Simulation summary

rev-vdW-DF2 predicts that Ti(CH3NCH2)(N(CH3)2)2Cp adsorbed on Si/Ti-terminated C54-TiSi2(131) (axes a < b < c) (remark: a bond is so stretched that an adsorbate may be little more than its pieces) has a shortest bond from adsorbate Ti to surface Si of 2.58 Å, a shortest bond from adsorbate Ti to surface Ti of 3.15 Å, a shortest bond from adsorbate C to surface Si of 1.93 Å, a shortest bond from adsorbate N to surface Ti of 2.05 Å, a shortest bond from adsorbate C to surface Ti of 2.37 Å and a longest Ti-N bond length within the adsorbate of 2.24 Å.